Relaxed structures from a DFT study of atomic H adsorbed on Si-terminated tetragonal WSi2(112) precovered with 4.8 F per nm²

They can include metastable forms and reference structures, such as a clean host or a free molecule. Learned potentials proposed many of the starting structures, and made any amorphous part.

A slab (F6HSi60W24), relaxed in rev-vdW-DF2 with the first 48 atoms held:
91
Lattice="12.8777 0 0 -3.2607 9.6582 0 0 0 22.5" pbc="T T F"
Si 3.079 3.092 6
Si 9.518 3.092 6
Si -0.154 6.311 6
Si 6.285 6.311 6
Si 3.051 9.531 6
Si 9.49 9.531 6
Si 5.51 2.3 6.67
Si 11.949 2.3 6.67
Si 2.276 5.519 6.67
Si 8.715 5.519 6.67
Si -0.957 8.739 6.67
Si 5.482 8.739 6.67
W 1.479 1.485 7.322
W 7.918 1.485 7.322
W 4.685 4.705 7.322
W 11.124 4.705 7.322
W 1.451 7.924 7.322
W 7.89 7.924 7.322
Si 3.887 0.671 7.973
Si 10.326 0.671 7.973
Si 0.654 3.89 7.973
Si 7.093 3.89 7.973
Si 3.86 7.109 7.973
Si 10.299 7.109 7.973
Si 3.085 3.098 8.643
Si 9.524 3.098 8.643
Si -0.148 6.317 8.643
Si 6.29 6.317 8.643
Si 3.057 9.537 8.643
Si 9.496 9.537 8.643
W 5.493 2.283 9.294
W 11.932 2.283 9.294
W 2.26 5.503 9.294
W 8.699 5.503 9.294
W -0.973 8.722 9.294
W 5.465 8.722 9.294
Si 1.462 1.468 9.946
Si 7.901 1.468 9.946
Si 4.668 4.688 9.946
Si 11.107 4.688 9.946
Si 1.435 7.907 9.946
Si 7.874 7.907 9.946
Si 3.893 0.676 10.616
Si 10.332 0.676 10.616
Si 0.66 3.896 10.616
Si 7.099 3.896 10.616
Si 3.866 7.115 10.616
Si 10.304 7.115 10.616
W 3.081 3.099 11.256
W 9.522 3.102 11.259
W -0.171 6.321 11.269
W 6.295 6.314 11.259
W 3.056 9.535 11.258
W 9.498 9.517 11.266
Si 5.507 2.301 11.869
Si 11.948 2.308 11.87
Si 2.279 5.521 11.871
Si 8.718 5.52 11.873
Si -0.964 8.739 11.873
Si 5.483 8.739 11.87
Si 1.457 1.456 12.807
Si 7.885 1.457 12.799
Si 4.657 4.676 12.791
Si 11.101 4.673 12.811
Si 1.428 7.899 12.791
Si 7.857 7.902 12.8
W 3.916 0.697 13.145
W 10.346 0.693 13.142
W 0.678 3.913 13.147
W 7.11 3.906 13.138
W 3.882 7.13 13.147
W 10.319 7.134 13.26
Si 9.485 3.039 13.869
Si 3.038 3.057 13.875
Si -0.153 6.274 13.874
Si 6.238 6.28 13.871
Si 3.014 9.489 13.878
Si 9.456 9.523 13.875
Si 12.047 2.317 14.48
Si 5.56 2.355 14.474
Si 8.716 5.527 14.465
Si 2.331 5.587 14.484
Si -0.824 8.779 14.483
Si 5.522 8.803 14.472
H 10.124 6.916 14.983
F 5.521 2.315 16.088
F 11.975 2.305 16.094
F 8.652 5.449 16.077
F 2.287 5.53 16.098
F -0.89 8.746 16.095
F 5.496 8.764 16.087

A slab (F6HSi60W24), relaxed in rev-vdW-DF2 with the first 48 atoms held:
91
Lattice="12.8777 0 0 -3.2607 9.6582 0 0 0 22.5" pbc="T T F"
Si 3.079 3.092 6
Si 9.518 3.092 6
Si -0.154 6.311 6
Si 6.285 6.311 6
Si 3.051 9.531 6
Si 9.49 9.531 6
Si 5.51 2.3 6.67
Si 11.949 2.3 6.67
Si 2.276 5.519 6.67
Si 8.715 5.519 6.67
Si -0.957 8.739 6.67
Si 5.482 8.739 6.67
W 1.479 1.485 7.322
W 7.918 1.485 7.322
W 4.685 4.705 7.322
W 11.124 4.705 7.322
W 1.451 7.924 7.322
W 7.89 7.924 7.322
Si 3.887 0.671 7.973
Si 10.326 0.671 7.973
Si 0.654 3.89 7.973
Si 7.093 3.89 7.973
Si 3.86 7.109 7.973
Si 10.299 7.109 7.973
Si 3.085 3.098 8.643
Si 9.524 3.098 8.643
Si -0.148 6.317 8.643
Si 6.29 6.317 8.643
Si 3.057 9.537 8.643
Si 9.496 9.537 8.643
W 5.493 2.283 9.294
W 11.932 2.283 9.294
W 2.26 5.503 9.294
W 8.699 5.503 9.294
W -0.973 8.722 9.294
W 5.465 8.722 9.294
Si 1.462 1.468 9.946
Si 7.901 1.468 9.946
Si 4.668 4.688 9.946
Si 11.107 4.688 9.946
Si 1.435 7.907 9.946
Si 7.874 7.907 9.946
Si 3.893 0.676 10.616
Si 10.332 0.676 10.616
Si 0.66 3.896 10.616
Si 7.099 3.896 10.616
Si 3.866 7.115 10.616
Si 10.304 7.115 10.616
W 3.081 3.099 11.257
W 9.522 3.102 11.259
W -0.171 6.321 11.268
W 6.295 6.314 11.259
W 3.056 9.535 11.258
W 9.499 9.517 11.267
Si 5.508 2.301 11.87
Si 11.948 2.308 11.87
Si 2.28 5.521 11.871
Si 8.716 5.521 11.873
Si -0.963 8.739 11.873
Si 5.483 8.739 11.871
Si 1.457 1.457 12.805
Si 7.885 1.457 12.796
Si 4.655 4.676 12.795
Si 11.102 4.672 12.807
Si 1.427 7.9 12.793
Si 7.858 7.9 12.803
W 3.915 0.697 13.145
W 10.347 0.693 13.142
W 0.678 3.913 13.146
W 7.109 3.907 13.139
W 3.881 7.132 13.146
W 10.321 7.133 13.26
Si 9.488 3.038 13.869
Si 3.037 3.057 13.876
Si -0.152 6.274 13.874
Si 6.238 6.278 13.871
Si 3.015 9.489 13.878
Si 9.458 9.521 13.874
Si 12.056 2.311 14.48
Si 5.561 2.352 14.474
Si 8.733 5.512 14.464
Si 2.326 5.593 14.485
Si -0.83 8.783 14.482
Si 5.528 8.796 14.472
H 10.122 6.924 14.983
F 5.521 2.314 16.089
F 11.986 2.296 16.093
F 8.661 5.442 16.076
F 2.284 5.535 16.098
F -0.896 8.753 16.095
F 5.503 8.752 16.087

A slab (F6HSi60W24), relaxed in rev-vdW-DF2 with the first 48 atoms held:
91
Lattice="12.8777 0 0 -3.2607 9.6582 0 0 0 22.5" pbc="T T F"
Si 3.079 3.092 6
Si 9.518 3.092 6
Si -0.154 6.311 6
Si 6.285 6.311 6
Si 3.051 9.531 6
Si 9.49 9.531 6
Si 5.51 2.3 6.67
Si 11.949 2.3 6.67
Si 2.276 5.519 6.67
Si 8.715 5.519 6.67
Si -0.957 8.739 6.67
Si 5.482 8.739 6.67
W 1.479 1.485 7.322
W 7.918 1.485 7.322
W 4.685 4.705 7.322
W 11.124 4.705 7.322
W 1.451 7.924 7.322
W 7.89 7.924 7.322
Si 3.887 0.671 7.973
Si 10.326 0.671 7.973
Si 0.654 3.89 7.973
Si 7.093 3.89 7.973
Si 3.86 7.109 7.973
Si 10.299 7.109 7.973
Si 3.085 3.098 8.643
Si 9.524 3.098 8.643
Si -0.148 6.317 8.643
Si 6.29 6.317 8.643
Si 3.057 9.537 8.643
Si 9.496 9.537 8.643
W 5.493 2.283 9.294
W 11.932 2.283 9.294
W 2.26 5.503 9.294
W 8.699 5.503 9.294
W -0.973 8.722 9.294
W 5.465 8.722 9.294
Si 1.462 1.468 9.946
Si 7.901 1.468 9.946
Si 4.668 4.688 9.946
Si 11.107 4.688 9.946
Si 1.435 7.907 9.946
Si 7.874 7.907 9.946
Si 3.893 0.676 10.616
Si 10.332 0.676 10.616
Si 0.66 3.896 10.616
Si 7.099 3.896 10.616
Si 3.866 7.115 10.616
Si 10.304 7.115 10.616
W 3.08 3.098 11.259
W 9.526 3.099 11.255
W -0.158 6.312 11.257
W 6.287 6.313 11.261
W 3.058 9.539 11.276
W 9.491 9.532 11.259
Si 5.527 2.282 11.895
Si 11.951 2.302 11.873
Si 2.275 5.514 11.877
Si 8.715 5.521 11.873
Si -0.965 8.741 11.875
Si 5.462 8.758 11.896
Si 7.927 1.495 12.704
Si 1.39 7.871 12.692
Si 1.45 1.45 12.799
Si 4.646 4.692 12.758
Si 11.094 4.671 12.791
Si 7.87 7.889 12.776
W 3.918 0.682 13.149
W 10.364 0.691 13.145
W 0.674 3.912 13.148
W 7.11 3.928 13.148
W 10.32 7.13 13.148
W 3.867 7.143 13.152
Si 9.465 3.027 13.883
Si 2.998 3.071 13.87
Si 6.248 6.242 13.875
Si -0.202 6.275 13.874
Si 2.905 9.388 13.928
Si 9.462 9.483 13.879
H 7.236 0.804 14.381
Si 12.01 2.347 14.478
Si 5.375 2.562 14.483
Si 8.834 5.519 14.478
Si 2.264 5.661 14.488
Si 5.749 8.618 14.484
Si -0.887 8.791 14.486
F 11.962 2.303 16.092
F 5.408 2.432 16.092
F 8.761 5.489 16.092
F 2.225 5.567 16.1
F 5.615 8.646 16.093
F -0.953 8.737 16.1

A slab (F6HSi60W24), relaxed in rev-vdW-DF2 with the first 48 atoms held:
91
Lattice="12.8777 0 0 -3.2607 9.6582 0 0 0 22.5" pbc="T T F"
Si 3.079 3.092 6
Si 9.518 3.092 6
Si -0.154 6.311 6
Si 6.285 6.311 6
Si 3.051 9.531 6
Si 9.49 9.531 6
Si 5.51 2.3 6.67
Si 11.949 2.3 6.67
Si 2.276 5.519 6.67
Si 8.715 5.519 6.67
Si -0.957 8.739 6.67
Si 5.482 8.739 6.67
W 1.479 1.485 7.322
W 7.918 1.485 7.322
W 4.685 4.705 7.322
W 11.124 4.705 7.322
W 1.451 7.924 7.322
W 7.89 7.924 7.322
Si 3.887 0.671 7.973
Si 10.326 0.671 7.973
Si 0.654 3.89 7.973
Si 7.093 3.89 7.973
Si 3.86 7.109 7.973
Si 10.299 7.109 7.973
Si 3.085 3.098 8.643
Si 9.524 3.098 8.643
Si -0.148 6.317 8.643
Si 6.29 6.317 8.643
Si 3.057 9.537 8.643
Si 9.496 9.537 8.643
W 5.493 2.283 9.294
W 11.932 2.283 9.294
W 2.26 5.503 9.294
W 8.699 5.503 9.294
W -0.973 8.722 9.294
W 5.465 8.722 9.294
Si 1.462 1.468 9.946
Si 7.901 1.468 9.946
Si 4.668 4.688 9.946
Si 11.107 4.688 9.946
Si 1.435 7.907 9.946
Si 7.874 7.907 9.946
Si 3.893 0.676 10.616
Si 10.332 0.676 10.616
Si 0.66 3.896 10.616
Si 7.099 3.896 10.616
Si 3.866 7.115 10.616
Si 10.304 7.115 10.616
W 3.083 3.102 11.259
W 9.519 3.099 11.257
W -0.143 6.314 11.26
W 6.268 6.321 11.268
W 3.06 9.518 11.267
W 9.495 9.536 11.258
Si 5.508 2.308 11.87
Si 11.946 2.302 11.87
Si 2.279 5.519 11.873
Si 8.719 5.521 11.871
Si -0.956 8.739 11.871
Si 5.477 8.738 11.873
Si 1.447 1.458 12.794
Si 7.895 1.459 12.803
Si 4.662 4.673 12.809
Si 11.094 4.676 12.797
Si 1.419 7.903 12.8
Si 7.864 7.9 12.797
W 3.908 0.694 13.143
W 10.353 0.698 13.145
W 0.671 3.906 13.139
W 7.116 3.915 13.146
W 10.32 7.132 13.147
W 3.883 7.133 13.259
Si 3.045 3.041 13.87
Si 9.475 3.058 13.876
Si -0.202 6.282 13.87
Si 6.285 6.277 13.874
Si 3.017 9.525 13.874
Si 9.453 9.491 13.877
Si 5.602 2.324 14.479
Si 11.998 2.353 14.474
Si 2.267 5.541 14.464
Si 8.76 5.597 14.485
Si -0.919 8.806 14.473
Si 5.586 8.804 14.483
H 3.685 6.921 14.982
F 5.535 2.308 16.093
F 11.959 2.314 16.089
F 2.206 5.463 16.076
F 8.719 5.537 16.099
F -0.943 8.759 16.088
F 5.529 8.764 16.096

A slab (F6HSi60W24), relaxed in rev-vdW-DF2 with the first 48 atoms held:
91
Lattice="12.8777 0 0 -3.2607 9.6582 0 0 0 22.5" pbc="T T F"
Si 3.079 3.092 6
Si 9.518 3.092 6
Si -0.154 6.311 6
Si 6.285 6.311 6
Si 3.051 9.531 6
Si 9.49 9.531 6
Si 5.51 2.3 6.67
Si 11.949 2.3 6.67
Si 2.276 5.519 6.67
Si 8.715 5.519 6.67
Si -0.957 8.739 6.67
Si 5.482 8.739 6.67
W 1.479 1.485 7.322
W 7.918 1.485 7.322
W 4.685 4.705 7.322
W 11.124 4.705 7.322
W 1.451 7.924 7.322
W 7.89 7.924 7.322
Si 3.887 0.671 7.973
Si 10.326 0.671 7.973
Si 0.654 3.89 7.973
Si 7.093 3.89 7.973
Si 3.86 7.109 7.973
Si 10.299 7.109 7.973
Si 3.085 3.098 8.643
Si 9.524 3.098 8.643
Si -0.148 6.317 8.643
Si 6.29 6.317 8.643
Si 3.057 9.537 8.643
Si 9.496 9.537 8.643
W 5.493 2.283 9.294
W 11.932 2.283 9.294
W 2.26 5.503 9.294
W 8.699 5.503 9.294
W -0.973 8.722 9.294
W 5.465 8.722 9.294
Si 1.462 1.468 9.946
Si 7.901 1.468 9.946
Si 4.668 4.688 9.946
Si 11.107 4.688 9.946
Si 1.435 7.907 9.946
Si 7.874 7.907 9.946
Si 3.893 0.676 10.616
Si 10.332 0.676 10.616
Si 0.66 3.896 10.616
Si 7.099 3.896 10.616
Si 3.866 7.115 10.616
Si 10.304 7.115 10.616
W 3.075 3.092 11.257
W 9.52 3.093 11.261
W -0.154 6.313 11.259
W 6.292 6.32 11.276
W 3.052 9.536 11.259
W 9.498 9.538 11.255
Si 5.508 2.294 11.876
Si 11.948 2.302 11.873
Si 2.268 5.522 11.875
Si 8.695 5.538 11.896
Si -0.955 8.74 11.873
Si 5.499 8.721 11.895
Si 4.623 4.652 12.694
Si 7.9 7.934 12.701
Si 1.448 1.452 12.791
Si 7.879 1.472 12.758
Si 11.103 4.67 12.776
Si 1.422 7.889 12.8
W 3.907 0.692 13.148
W 10.342 0.708 13.147
W 0.675 3.911 13.148
W 3.891 7.121 13.149
W 10.336 7.129 13.145
W 7.101 3.924 13.152
Si 9.482 3.023 13.874
Si 3.031 3.055 13.874
Si 6.139 6.17 13.926
Si -0.184 6.264 13.879
Si 2.97 9.51 13.87
Si 9.436 9.466 13.883
H 7.208 7.246 14.381
Si 12.065 2.302 14.479
Si 5.497 2.442 14.488
Si 8.982 5.399 14.484
Si 2.346 5.571 14.486
Si -0.899 8.789 14.478
Si 5.348 9 14.483
F 5.457 2.347 16.101
F 11.991 2.271 16.092
F 8.849 5.428 16.093
F 2.281 5.516 16.1
F -0.946 8.743 16.092
F 5.382 8.872 16.092
